When tetragonal BaPd2P2 (space group I4/mmm, No. 139) (initial symmetry I4/mmm) is calculated with r²SCAN, the DOS within ~0.2 eV of E_F is 0.386 states/eV per atom and the energy per atom referenced to the P4/mmm structure is 82.68 meV per atom.
We ran GW (G₀W₀@PBE) on cubic BeY3PS4 (space group P-43m, No. 215) ((001)-plane biaxial strain: -4.5%) and found that its theoretical minimum direct band gap is 2.329 eV.
When rock-salt YbSe (space group Fm-3m) (+2% biaxial strain in the (001) plane) is calculated with GGA-PBEsol, the softest optical mode frequency at q = 0 (negative if unstable) is 118.1 cm^-1, the average electronic part of the relative permittivity is 6.021, the isotropically averaged refractive index n(λ → ∞) is 2.454 and the signed birefringence (n_ε − n_ω) is 0.015.
We ran GGA-PBEsol on monoclinic PtTi3SiGe3 (space group Pm, No. 6) (fixed PtNi3SiGe3 cell) and found that its theoretical E_g is 0.0 eV.